α-quartz SiO2 [P3221], Zn on Si's site, in its lowest form at each charge | DD-r²SCAN (remark: depends on the cell's size; not checked against measurements) | lowest principal elastic dipole moment at charge 0 (positive sign: defect expands the lattice): -12.1 eV | P_2 (q = 0), elastic dipole tensor eigenvalue with P_1 ≤ P_2 ≤ P_3 (positive for expansion): 7.9 eV | P_1 in the 0 charge state (elastic dipole principal values ordered P_1 ≥ P_2 ≥ P_3, positive for dilatation of the crystal): 17.9 eV
beta-Si3N4, N_Si, in its lowest form at each charge | r²SCAN (remark: not checked against measurements) | algebraically smallest eigenvalue of P_ij, the elastic dipole tensor, in the +1 charge state with E_F at the valence-band edge (positive if the crystal expands): -17.8 eV | elastic dipole tensor, middle principal component, q = +1, E_F at VBM, positive if the defect expands the lattice: -17.7 eV | largest principal elastic dipole component, q = +1, Fermi level referenced to and set at the VBM (positive sign for lattice dilation): -14.7 eV
3C-SiC [No. 216], v_Si–Ge_Si complex, in the lowest form on its migration path | GGA-PBEsol (remark: not checked against measurements) | lowest principal elastic dipole moment at charge 0 (positive sign: defect expands the lattice): -22.6 eV | P_2 (q = 0), elastic dipole tensor eigenvalue with P_1 ≤ P_2 ≤ P_3 (positive for expansion): -13.0 eV | P_1 in the 0 charge state (elastic dipole principal values ordered P_1 ≥ P_2 ≥ P_3, positive for dilatation of the crystal): 6.7 eV
2H-AlN, O_N–Mg_Al complex, in its lowest form at each charge | DD-r²SCAN (remark: not checked against measurements) | algebraically smallest eigenvalue of P_ij, the elastic dipole tensor, in the +1 charge state with E_F at the valence-band edge (positive if the crystal expands): 4.0 eV | elastic dipole tensor, middle principal component, q = +1, E_F at VBM, positive if the defect expands the lattice: 4.2 eV | largest principal elastic dipole component, q = +1, Fermi level referenced to and set at the VBM (positive sign for lattice dilation): 7.6 eV